optB88-vdW//r2SCAN+rVV10 predicts that the reaction [C2H3O2]* + Ru(tmm)(CO)3 → [C2H3O2]Ru(tmm)(CO)2* + CO (Ru(tmm)(CO)3 = tricarbonyl(trimethylenemethane)ruthenium) at a full inhibitor layer of acetic acid (bound by AcOH + OH* → C2H3O2* + H2O; 4.1 per nm²) on amorphous MoO3 with 4.1 OH per nm² (a model of molybdenum's native oxide) (1.46 nm² cell) (remark: not checked against measurements; a structure isn't fully relaxed; from a constrained structure, not a true saddle; one patch of a glass that a learned potential made; the reference layer relaxed to a lower form) has a transition-state energy (relative to the separated reactants) of 1.08 eV and an activation barrier (from the adsorbed state) of 1.83 eV.
HSE06-D3(BJ)//r2SCAN+rVV10 predicts that the reaction [CH3O3S]* + Ru(EtCp)2 → EtCp* + [CH3O3S]Ru(EtCp) (Ru(EtCp)2 = bis(ethylcyclopentadienyl)ruthenium) at a full inhibitor layer of methanesulfonic acid (bound by MeSO3H + OH* → CH3SO3* + H2O; 3.4 per nm²), less one molecule per cell, on non-crystalline SiO2 with 4.1 surface OH groups per square nanometer (surface cell area 1.45 nm²) (remark: not checked against measurements; from a constrained structure, not a true saddle; one patch of a glass that a learned potential made; the constraint may raise the top; the slab has a lower form) has a transition-state energy (relative to the separated reactants) of 3.13 eV and an activation barrier (from the adsorbed state) of 4.08 eV.